{"formula": "CoO(OH)", "sg": "R3m", "xc": "HSE06", "calculated band gap E_g [eV]": 4.09}